Computed values

formula & symmetry & functional & formation enthalpy [eV per atom] \\
\hline
Mg31PoTe24S8 & Cm & HSEsol & -1.07 \\
YTc₄Ge₂ & No. 136 & r2SCAN meta-GGA & -0.43 \\
Ba₂Ge₂BN & No. 11 & r2SCAN+rVV10 & -0.95 \\
CsZr12Si12Te8Se4Br & Cmmm & r2SCAN+rVV10 & -1.06 \\